Computed values

Compound & Symmetry & Case & Theory & Result \\
\hline
Sc3CoAg2 & P4/mmm, tetragonal & - & MACE-MPA-0 (machine-learned potential) & lowest zone-center optical phonon frequency (negative if imaginary) 69.36 1/cm \\
SO2 & Aea2 & -2% uniaxial strain along [010] & GW (G0W0 from r2SCAN) & calculated smallest valence-to-conduction band gap at the same k-point 7.637 eV \\
1T-PtSe2 & - & - & RPA@r2SCAN & ΔHf -0.41 eV atom⁻¹ \\
K2HfHF5 & Amm2, orthorhombic & - & r2SCAN & 50th-percentile optical transition energy 12.20 eV \\